Calculated properties

crystal	system	theory	summed IAO partial charge of the outer waters [e]
triply charged cation [Bi(C₂H₃N₃)₂(H₂O)₆]³⁺ in water	square antiprismatic, singlet, ligand bound by 2 ring N, protonated at ring N ×2; ligand, in any protonation state: 1,2,4-triazole	ωB97M-V/SMD//B3LYP-D4 with 12 explicit outer waters	0.59